An O atom (bonded to 1 In, 1 Ga and 1 Zn; to 2 In, 1 Ga and 1 Zn without the defect; 3.01 Å from the defect) at interstitial H (charge +1; as a hydroxyl; nearest metals Ga at 2.4 Å, Zn at 2.5 Å, In at 2.9 Å, Zn at 2.9 Å and Zn at 3.0 Å) in amorphous InGaZnO4 of low density (5.24 g/cm³) was studied in r2SCAN (remark: not checked against measurements; a learned potential made the glass; includes a lasting rearrangement of the glass; without the cell's charged background, about 0.2 eV higher per unit of positive charge; with the core hole its sign may differ), where its initial-state contribution to the O 1s binding energy shift from the average over O atoms in the defect-free film equals -0.14 eV and its initial-state contribution to the O 1s binding energy shift, referenced to the same atom with no defect present equals -0.20 eV.
Within r2SCAN, an O atom (bonded to 1 In, 1 Ga and 1 Zn; 3.91 Å from the defect) at interstitial H (charge -1; as a hydroxyl; nearest metals Zn at 2.4 Å, Zn at 2.5 Å, Zn at 2.6 Å, In at 2.8 Å and Zn at 3.1 Å) in amorphous In-Ga-Zn oxide (In:Ga:Zn = 1:1:2) (remark: not checked against measurements; a learned potential made the glass; it may ionize in a larger cell; metals trap two of the electrons, and in HSE06 such forms are almost never as stable as charge +1; without the cell's charged background, about 0.2 eV higher per unit of positive charge; with the core hole its sign may differ) is found to have an initial-state contribution to the O 1s binding energy shift from the average over O atoms in the defect-free film of -0.32 eV and an initial-state contribution to the O 1s binding energy shift, referenced to the same atom with no defect present of 0.02 eV.
An O atom (bonded to 1 In, 1 Ga and 2 Zn; 2.52 Å from the defect) at an O vacancy holding one H (charge -1; as H on metal; the missing O was bonded to 2 In and 2 Zn; nearest metals Zn at 2.0 Å, In at 2.1 Å, In at 2.3 Å, Zn at 2.4 Å and Ga at 2.7 Å) in In-Ga-Zn oxide (amorphous, 2:1:2 metal atomic ratio) was studied in r2SCAN (remark: not checked against measurements; a learned potential made the glass; it may ionize in a larger cell; metals trap two of the electrons, and in HSE06 such forms are almost never as stable as charge +1; without the cell's charged background, about 0.2 eV higher per unit of positive charge; with the core hole its sign may differ), where its initial-state contribution to the O 1s binding energy shift from the average over O atoms in the defect-free film equals 0.65 eV and its initial-state contribution to the O 1s binding energy shift, referenced to the same atom with no defect present equals 0.29 eV.
An O atom (bonded to 2 In and 2 Zn; 3.13 Å from the defect) at an O vacancy (charge 0; the missing O was bonded to 1 In and 3 Zn; nearest metals Zn at 1.7 Å, Zn at 1.9 Å, In at 2.2 Å, Zn at 2.4 Å and Zn at 3.1 Å) in indium zinc oxide (amorphous, 1 In per 3 Zn) was studied in r2SCAN (remark: not checked against measurements; a learned potential made the glass; it may ionize in a larger cell; with the core hole its sign may differ), where its initial-state contribution to the O 1s binding energy shift from the average over O atoms in the defect-free film equals 0.21 eV and its initial-state contribution to the O 1s binding energy shift, referenced to the same atom with no defect present equals 0.13 eV.
Within r2SCAN, an O atom (bonded to 1 In, 1 Ga and 1 Zn; 3.92 Å from the defect) at an O vacancy (charge +2; the missing O was bonded to 2 Ga and 1 Zn; nearest metals Zn at 2.2 Å, Ga at 2.3 Å, Ga at 2.3 Å, Ga at 3.0 Å and Ga at 3.2 Å) in amorphous In-Ga-Zn oxide (In:Ga:Zn = 1:2:1) (remark: not checked against measurements; a learned potential made the glass; without the cell's charged background, about 0.2 eV higher per unit of positive charge; with the core hole its sign may differ) is found to have an initial-state contribution to the O 1s binding energy shift from the average over O atoms in the defect-free film of -0.12 eV and an initial-state contribution to the O 1s binding energy shift, referenced to the same atom with no defect present of 0.10 eV.
Within r2SCAN, an O atom (bonded to 3 In and 1 Zn; 3.74 Å from the defect) at interstitial H (charge -1; as H on metal; nearest metals Zn at 1.7 Å, In at 2.0 Å, In at 3.0 Å, Zn at 3.1 Å and In at 3.5 Å) in amorphous In-Ga-Zn oxide (In:Ga:Zn = 5:1:3) (remark: not checked against measurements; a learned potential made the glass; usually not the lowest form at this charge; without the cell's charged background, about 0.2 eV higher per unit of positive charge; with the core hole its sign may differ) is found to have an initial-state contribution to the O 1s binding energy shift from the average over O atoms in the defect-free film of 0.01 eV and an initial-state contribution to the O 1s binding energy shift, referenced to the same atom with no defect present of -0.08 eV.
An O atom (bonded to 3 In and 1 Ga; 2.37 Å from the defect) at an O vacancy holding one H (charge +1; as H on metal; the missing O was bonded to 3 In and 1 Ga; nearest metals In at 2.0 Å, In at 2.2 Å, In at 2.3 Å, Ga at 2.9 Å and In at 3.7 Å) in amorphous In-Ga oxide (In:Ga = 3:1) was studied in r2SCAN (remark: not checked against measurements; a learned potential made the glass; without the cell's charged background, about 0.2 eV higher per unit of positive charge; with the core hole its sign may differ), where its initial-state contribution to the O 1s binding energy shift from the average over O atoms in the defect-free film equals 0.14 eV and its initial-state contribution to the O 1s binding energy shift, referenced to the same atom with no defect present equals -0.48 eV.
Within r2SCAN, an O atom (neighbours Ga at 1.84 Å (which has 5 O), In at 2.07 Å (4 O), In at 2.15 Å (6 O); 3.86 Å from the defect) at interstitial H (charge -1; as H on metal; nearest metals Zn at 1.7 Å, In at 1.9 Å, In at 2.8 Å, Zn at 3.0 Å and Zn at 3.2 Å) in In-Ga-Zn oxide (amorphous, 3:1:2 metal atomic ratio) (remark: not checked against measurements; a learned potential made the glass; usually not the lowest form at this charge; includes a lasting rearrangement of the glass; without the cell's charged background, about 0.2 eV higher per unit of positive charge; with the core hole its sign may differ) is found to have an initial-state contribution to the O 1s binding energy shift from the average over O atoms in the defect-free film of -0.23 eV and an initial-state contribution to the O 1s binding energy shift, referenced to the same atom with no defect present of 0.25 eV.
Within r2SCAN, an O atom (bonded to 2 In, 1 Ga and 1 Zn; 3.53 Å from the defect) at interstitial H (charge +1; as a hydroxyl; nearest metals Ga at 2.4 Å, In at 2.6 Å, In at 2.9 Å, In at 3.1 Å and In at 3.3 Å) in In-Ga-Zn oxide (amorphous, 10:1:1 metal atomic ratio) (remark: not checked against measurements; a learned potential made the glass; includes a lasting rearrangement of the glass; without the cell's charged background, about 0.2 eV higher per unit of positive charge; with the core hole its sign may differ) is found to have an initial-state contribution to the O 1s binding energy shift from the average over O atoms in the defect-free film of 0.22 eV and an initial-state contribution to the O 1s binding energy shift, referenced to the same atom with no defect present of 0.02 eV.
An O atom (bonded to 1 In and 2 Ga; 3.64 Å from the defect) at an O vacancy holding one H (charge -1; as H on metal; the missing O was bonded to 3 Ga; nearest metals Ga at 1.6 Å, Ga at 1.8 Å, Ga at 2.1 Å, Ga at 3.4 Å and Ga at 3.6 Å) in In-Ga-Zn oxide (amorphous, 1:3:2 metal atomic ratio) was studied in r2SCAN (remark: not checked against measurements; a learned potential made the glass; metals trap two of the electrons, and in HSE06 such forms are almost never as stable as charge +1; without the cell's charged background, about 0.2 eV higher per unit of positive charge; with the core hole its sign may differ), where its initial-state contribution to the O 1s binding energy shift from the average over O atoms in the defect-free film equals -0.35 eV and its initial-state contribution to the O 1s binding energy shift, referenced to the same atom with no defect present equals -0.18 eV.
Within r2SCAN, an O atom (bonded to 2 In, 1 Ga and 1 Zn; to 2 In and 1 Ga without the defect; 3.89 Å from the defect) at interstitial H (charge +1; as a hydroxyl; nearest metals Zn at 2.4 Å, Zn at 2.4 Å, In at 2.7 Å, In at 3.4 Å and Ga at 3.5 Å) in In-Ga-Zn oxide (amorphous, 2:2:1 metal atomic ratio) (remark: not checked against measurements; a learned potential made the glass; without the cell's charged background, about 0.2 eV higher per unit of positive charge; with the core hole its sign may differ) is found to have an initial-state contribution to the O 1s binding energy shift from the average over O atoms in the defect-free film of -0.12 eV and an initial-state contribution to the O 1s binding energy shift, referenced to the same atom with no defect present of 0.29 eV.
Within r2SCAN, an O atom (bonded to 2 In and 1 Ga; 2.39 Å from the defect) at interstitial H (charge -1; as H on metal; nearest metals Ga at 1.8 Å, In at 1.8 Å, Zn at 2.5 Å, In at 2.8 Å and Ga at 2.8 Å) in In-Ga-Zn oxide (amorphous, 4:2:3 metal atomic ratio) (remark: not checked against measurements; a learned potential made the glass; usually not the lowest form at this charge; without the cell's charged background, about 0.2 eV higher per unit of positive charge; with the core hole its sign may differ) is found to have an initial-state contribution to the O 1s binding energy shift from the average over O atoms in the defect-free film of 0.21 eV and an initial-state contribution to the O 1s binding energy shift, referenced to the same atom with no defect present of -0.19 eV.
An O atom (bonded to 2 Ga and 1 Zn; 2.81 Å from the defect) at an O vacancy holding one H (charge -1; as H on metal; the missing O was bonded to 3 Ga; nearest metals Ga at 1.8 Å, Ga at 2.4 Å, Ga at 2.5 Å, Ga at 2.6 Å and Zn at 3.0 Å) in gallium zinc oxide (amorphous, 2 Ga per 1 Zn) was studied in r2SCAN (remark: not checked against measurements; a learned potential made the glass; metals trap two of the electrons, and in HSE06 such forms are almost never as stable as charge +1; without the cell's charged background, about 0.2 eV higher per unit of positive charge; with the core hole its sign may differ), where its initial-state contribution to the O 1s binding energy shift from the average over O atoms in the defect-free film equals 0.08 eV and its initial-state contribution to the O 1s binding energy shift, referenced to the same atom with no defect present equals -0.16 eV.
An O atom (bonded to 2 In and 1 Ga; 2.74 Å from the defect) at an O vacancy holding one H (charge +1; as H on metal; the missing O was bonded to 3 Ga; nearest metals Ga at 1.8 Å, Ga at 1.8 Å, Ga at 2.2 Å, Ga at 3.5 Å and Ga at 3.9 Å) in indium gallium oxide (amorphous, 1 In per 5 Ga) was studied in r2SCAN (remark: not checked against measurements; a learned potential made the glass; without the cell's charged background, about 0.2 eV higher per unit of positive charge; with the core hole its sign may differ), where its initial-state contribution to the O 1s binding energy shift from the average over O atoms in the defect-free film equals 0.23 eV and its initial-state contribution to the O 1s binding energy shift, referenced to the same atom with no defect present equals 0.36 eV.
Within r2SCAN, an O atom (bonded to 2 In, 1 Ga and 1 Zn; 3.93 Å from the defect) at interstitial H (charge -1; as H on metal; nearest metals In at 1.8 Å, In at 2.2 Å, Ga at 2.9 Å, In at 3.0 Å and Zn at 3.7 Å) in In-Ga-Zn oxide (amorphous, 3:1:1 metal atomic ratio) (remark: not checked against measurements; a learned potential made the glass; usually not the lowest form at this charge; includes a lasting rearrangement of the glass; without the cell's charged background, about 0.2 eV higher per unit of positive charge; with the core hole its sign may differ) is found to have an initial-state contribution to the O 1s binding energy shift from the average over O atoms in the defect-free film of 0.72 eV and an initial-state contribution to the O 1s binding energy shift, referenced to the same atom with no defect present of 0.08 eV.
Within r2SCAN, an O atom (bonded to 1 In, 1 Ga and 1 Zn; 3.90 Å from the defect) at interstitial H (charge -1; as a hydroxyl; nearest metals Zn at 2.5 Å, Ga at 2.5 Å, Ga at 2.6 Å, Ga at 2.8 Å and Ga at 3.2 Å) in In-Ga-Zn oxide (amorphous, 2:3:1 metal atomic ratio) (remark: not checked against measurements; a learned potential made the glass; metals trap two of the electrons, and in HSE06 such forms are almost never as stable as charge +1; without the cell's charged background, about 0.2 eV higher per unit of positive charge; with the core hole its sign may differ) is found to have an initial-state contribution to the O 1s binding energy shift from the average over O atoms in the defect-free film of -0.10 eV and an initial-state contribution to the O 1s binding energy shift, referenced to the same atom with no defect present of 0.05 eV.